Simulation summary

Q: What does DD-PBE0 on HSE06 geometries give for Rh on Zr's site in monoclinic ZrO2 (P21/c) (charge +2, spin 3/2, about C1 symmetry, nucleus: O with 1 Rh at 1.83 Å and 2 Zr at 2.29 to 2.56 Å, 1.83 Å from the atom with the most spin) (remark: a lower, rearranged state exists)?
A: The ¹⁷O isotropic hyperfine coupling constant is -14.3 MHz, the ¹⁷O dipolar hyperfine coupling T (A∥ = a_iso + 2T) is 15.0 MHz, the ¹⁷O quadrupolar coupling constant CQ is -2.98 MHz and the integrated spin magnetization in the atom's Voronoi volume is 0.551 electrons.

Task: estimate the r2SCAN result for an O atom (bonded to 1 In and 2 Ga; to 2 In and 2 Ga without the defect; 3.00 Å from the defect) at interstitial H (charge -1; as H on metal; nearest metals Zn at 1.6 Å, Ga at 1.8 Å, In at 3.1 Å, In at 3.3 Å and In at 3.3 Å) in amorphous In-Ga-Zn-O (In:Ga:Zn = 3:1:1) (remark: such values missed their lab check; a learned potential made the glass; usually not the lowest form at this charge).
Answer: ¹⁷O quadrupole coupling constant (C_Q) 5.55 MHz and quadrupolar asymmetry parameter ηQ 0.26

Q: What does TASK on r²SCAN+rVV10 geometries give for a shorted capacitor of wurtzite Al0.67Sc0.33N (0001) on Pt(111) and under Zr-ended ZrN(111) (8 cation planes thick, ordered alloy with zigzag chains of the rarer cation, fcc Pt and rock-salt ZrN strained to fit the film, abrupt single-domain model, at the bottom electrode) (remark: the same calculation in r2SCAN+rVV10 missed its lab check; includes any change in the interface's bonding)?
A: The electron barrier with polarization pointing away from the electrode minus that with it pointing toward the electrode is -0.60 eV.

Q: What does rev-vdW-DF2 give for HCOO on O/Ru(101̄5) at an O precoverage of 8.9 atoms/nm² (1.35 nm² cell) (remark: the search may have missed a lower arrangement of the layer)?
A: The d_min(O–Ru), adsorbate O to surface Ru is 2.09 angstrom, the O-C bond length of the adsorbed species is 1.27 angstrom and the C-H bond length of the adsorbed species is 1.10 angstrom.

Q: What does HSE06 give for an O vacancy near the interface of orthorhombic HfO2(100) on amorphous Al2O3 (0.1 Å into the orthorhombic HfO2 from interface 2, at a site bonded to 1 Al + 2 Hf) (remark: one site in one model)?
A: The total spin magnetic moment (q = -2) is 0.00 μB and the shortest Al-Hf distance across the vacancy in charge state -2 is 3.06 angstrom.

Q: What does DD-PBE0 on HSE06 geometries give for Sn on Ga's site next to a vacancy of Ga in zinc-blende GaAs (F-43m) (charge 0, spin 1, about Cs symmetry, nucleus: As with 4 Ga at 2.45 to 2.48 Å, 6.84 Å from the atom with the most spin, mean of 2 alike) (remark: probably depends on the cell's size; the isotropic part lacks core polarization)?
A: The ⁷⁵As isotropic hyperfine coupling constant a_iso is 4.50 MHz and the ⁷⁵As anisotropic hyperfine constant b (A∥ = a + 2b) is 8.35 MHz.

Q: What does RPBE//rev-vdW-DF2 give for the CH₃CCHNCH₃* → CH₃NCHCCH₂* + H* step on a θ-CuAl₂(101) slab with mixed Al/Cu termination (remark: not checked against measurements; the surface itself rearranges)?
A: The ΔE_rxn (species adsorbed separately) is 0.22 eV.

Q: What does HSE06 give for a C dangling bond (backed by three C, a C on a Si site of the top layer) with added S near the interface of SiO2 on the polar faces of 4H-SiC (model 4) (1.1 Å into the 4H-SiC from interface 1, the Si face, (0001), of 4H-SiC against SiO2) (remark: one site in one model; a lower structure may be missing; a nearby site is lower; a lower state of another sort isn't counted; its depth differs with its charge; this method missed its lab check)?
A: The thermodynamic charge-state transition energy (+1/0) measured from the valence band top of 4H-SiC is 0.07 eV.